gaseous TiCpCl, name: chloro(cyclopentadienyl)titanium; G0W0@ωB97X-D3(BJ)//ωB97X-D3(BJ) (remark: not checked against measurements); IE of occupied level 7, numbered from the top with degenerate levels merged 13.7 eV; IE of occupied level 8, numbered from the top with degenerate levels merged 13.9 eV; IE of occupied level 9, numbered from the top with degenerate levels merged 14.3 eV; IE of occupied level 10, numbered from the top with degenerate levels merged 18.1 eV; IE of occupied level 11, numbered from the top with degenerate levels merged 18.5 eV; IE of occupied level 12, numbered from the top with degenerate levels merged 23.1 eV
gaseous Ru(CO)3(PF3), name: tricarbonyl(trifluorophosphine)ruthenium; G0W0@ωB97X-D3(BJ)//ωB97X-D3(BJ) (remark: not checked against measurements); IE of occupied level 7, numbered from the top with degenerate levels merged 15.6 eV; IE of occupied level 8, numbered from the top with degenerate levels merged 15.6 eV; IE of occupied level 9, numbered from the top with degenerate levels merged 15.9 eV; IE of occupied level 10, numbered from the top with degenerate levels merged 16.0 eV; IE of occupied level 11, numbered from the top with degenerate levels merged 16.5 eV; IE of occupied level 12, numbered from the top with degenerate levels merged 16.8 eV